compound; symmetry; theory; r2SCAN gap with the coupling [eV]
Sr(OH)I; Pnma; r²SCAN + spin-orbit coupling; 4.36
Ag1 Cl6 Cs1 Pd1; P312; r²SCAN + spin-orbit coupling; 0.72
Ag1 Ce2 Cs3 Se6; C2/m; r²SCAN + spin-orbit coupling; 0.71
TlAg2GaF6; R-3; r²SCAN + spin-orbit coupling; 3.13
MgHgSe2; C2/m; r²SCAN + spin-orbit coupling; 1.14
C16H36I8N4O4Pb3; P-1; r²SCAN + spin-orbit coupling; 2.75
PH2F3; Cmc21; r²SCAN + spin-orbit coupling; 7.32
Ac1 Na1 O6 Ti2; Imm2; r²SCAN + spin-orbit coupling; 2.39
Cl3 F10 K3 Sn5; Cmcm; r²SCAN + spin-orbit coupling; 3.42
Rb2AgSb; Cmcm; r²SCAN + spin-orbit coupling; 1.49
O6 Sr2 Ti1 Zr1; Fm-3m; r²SCAN + spin-orbit coupling; 2.89
Ga10 Ge1 O20 Sr3; C2/m; r²SCAN + spin-orbit coupling; 3.42